DFT results

compound & system & method & remark & result \\
\hline
Ta(CH$_{3}$CH(CH$_{2}$)CH$_{3}$)Cl$_{4}$(ad) → Ta(CH$_{3}$C(CH$_{2}$)CH$_{3}$)Cl$_{4}$(ad) + H(ad) (Al$_{3}$Ta(110) slab, Al termination) & - & harmonic transition-state theory on r2SCAN+rVV10//rev-vdW-DF2 & the same calculation in rev-vdW-DF2 missed its lab check on barriers; the barrier may be too low, as DFT didn't follow the whole path & log10 k$_{fwd}$ (s⁻¹) at 200 °C 3.3; log10 k$_{fwd}$ (s⁻¹) at 300 °C 5.0; log10 k$_{fwd}$ (s⁻¹) at 400 °C 6.2; lg(k$_{rev}$/s⁻¹) at 300 °C, site-normalised, unit coverages 9.9 \\
reaction Ru(cymene)(tmm)* + O* → Ru(CH2C(CH)CH2)(cymene)* + OH* on Ru(0001) & cymene: p-cymene, tmm: trimethylenemethane & harmonic transition-state theory on optB88-vdW//rev-vdW-DF2 & the same calculation in rev-vdW-DF2 missed its lab check on barriers & log10 of the forward rate constant in s⁻¹ at 200 °C, per site at unit coverages 0.9; log10 of the forward rate constant in s⁻¹ at 300 °C, per site at unit coverages 3.1; log10 of the forward rate constant in s⁻¹ at 400 °C, per site at unit coverages 4.6; lg(k$_{rev}$/s⁻¹) at 300 °C, site-normalised, unit coverages -16.2 \\
CCHCHC* → CHCHC* + C* on Rh(111) & - & harmonic transition-state theory on r2SCAN+rVV10//rev-vdW-DF2 & the same calculation in rev-vdW-DF2 missed its lab check on barriers; the slab's lower magnetic state isn't used & log10 k$_{fwd}$ (s⁻¹) at 200 °C -2.8; log10 k$_{fwd}$ (s⁻¹) at 300 °C 0.0; log10 k$_{fwd}$ (s⁻¹) at 400 °C 1.9; lg(k$_{rev}$/s⁻¹) at 300 °C, site-normalised, unit coverages 2.8 \\
formation of CHC* and CH* from CHCCH* on (10$\bar{1}$1)-oriented hexagonal MoSi$_{2}$ with a terminating Si layer & - & harmonic transition-state theory on rev-vdW-DF2 & this method missed its lab check on barriers & log10 k$_{fwd}$ (s⁻¹) at 200 °C -6.5; log10 k$_{fwd}$ (s⁻¹) at 300 °C -3.0; log10 k$_{fwd}$ (s⁻¹) at 400 °C -0.6; lg(k$_{rev}$/s⁻¹) at 300 °C, site-normalised, unit coverages -0.9 \\